Relaxed structures from a DFT study of the aqueous oxidation of the Si-Ge bond of SiF3-GeH3 (a cluster model of SiGe) by HO2⁻; 3 further explicit waters, multistep oxidation

They can include metastable forms and fragments. Learned potentials proposed many of the starting structures.

An intermediate (3 F, 1 Ge, 10 H, 5 O and 1 Si atoms, charge -1, singlet), relaxed in B3LYP-D4 in a continuum of water:
20
pbc="F F F"
F -1.86 -2.151 -0.425
Si -1.187 -0.998 -1.373
F -1.6 -1.817 -2.782
F -2.201 0.235 -1.71
Ge 1.143 -0.91 -1.888
O -0.071 1.088 0.107
O -0.892 -0.101 0.311
O 1.851 0.942 1.912
O 0.437 -1.37 2.15
O -1.736 3.055 0.661
H 1.508 -2.122 -2.779
H 1.495 0.357 -2.693
H 2.038 -0.966 -0.637
H -0.405 -0.661 1.011
H 1.128 1.071 1.221
H 1.657 1.587 2.609
H 0.932 -2.123 1.789
H 1.101 -0.64 2.241
H -1.11 2.3 0.431
H -2.228 3.225 -0.156

An intermediate (3 F, 1 Ge, 10 H, 5 O and 1 Si atoms, charge -1, singlet), relaxed in B3LYP-D4 in a continuum of water:
20
pbc="F F F"
F -0.616 -1.998 0.504
Si -1.529 -0.524 0.885
F -2.472 0.845 1.275
F -2.491 -1.457 1.844
Ge -1.932 -0.296 -1.462
O 2.024 -2.215 0.186
O 2.287 -0.954 0.836
O 2.104 0.823 -1.151
O -0.196 0.163 1.626
O 0.544 2.501 0.365
H -2.769 -1.475 -2.017
H -0.6 -0.317 -2.252
H -2.67 1.001 -1.869
H 2.286 -0.307 0.068
H 1.565 1.503 -0.672
H 1.039 -2.266 0.243
H 0.242 1.757 0.939
H 0.65 -0.32 1.506
H 1.493 0.445 -1.804
H 1.04 3.092 0.95
